At the GGA-PBEsol level, the Al_{Si} defect (next to 3 Hf, 4 Si and 1 Ti) in TiHfSi4 (C2/m, No. 12) (12.5% Al) shows a density of states within about 0.4 eV of the Fermi level of 0.257 states/eV per atom.
According to GGA-PBEsol, the In_{Au} defect (6-fold site) in Sn2Au7Cs4 (R-3m, No. 166) (1 in 14) has a density of states within about 0.4 eV of the Fermi level of 0.330 states/eV per atom.
According to r2SCAN meta-GGA, the Sc_{Lu} defect in B2 IrLu (Pm-3m, No. 221) (12.5% Sc) (remark: doubtful) has a density of states within about 0.4 eV of the Fermi level of 0.413 states/eV per atom.
At the r2SCAN meta-GGA level, the Al_{Si} defect in Pd2GeSi (Pmc2_1, No. 26) (1 in 8) shows a density of states within about 0.4 eV of the Fermi level of 0.262 states/eV per atom.
At the LAK level, Hf3CN2 (P2_1/m, No. 11) shows a density of states within about 0.4 eV of the Fermi level of 0.240 states/eV per atom.
According to r2SCAN+D3(BJ), Ta2ZrHfTe8 (P2/m, No. 10) has a density of states within about 0.4 eV of the Fermi level of 0.425 states/eV per atom.
According to GGA-PBEsol, the neutral V_{Zr} defect in Ta5ZrC6 (P-3m1, No. 164) (48-atom cell) (remark: doubtful) has a density of states within about 0.4 eV of the Fermi level of 0.270 states/eV per atom.
According to DFT-LDA, NiPdCo (P-3m1, No. 164) has a density of states within about 0.4 eV of the Fermi level of 1.327 states/eV per atom, a spin polarisation near the Fermi level of -60.72 % and a largest spin moment on one atom of 1.758 μB.
According to revPBE+D3(BJ), CuKF3 (Pm-3m, No. 221) has a density of states within about 0.4 eV of the Fermi level of 0.330 states/eV per atom.
At the RPBE level, the O_{N} defect (next to 1 Hf and 5 Zr) in Zr4Hf3C2N5 (I4mm, No. 107) (20% O) shows a density of states within about 0.4 eV of the Fermi level of 0.297 states/eV per atom.
At the WC level, PbHg3S4 (Pm-3m, No. 221) shows a density of states within about 0.4 eV of the Fermi level of 0.253 states/eV per atom.
According to GGA-PBEsol, the Cd_{Pd} defect in NiPd2RuGe2 (P-4m2, No. 115) (1 in 8) has a density of states within about 0.4 eV of the Fermi level of 0.601 states/eV per atom.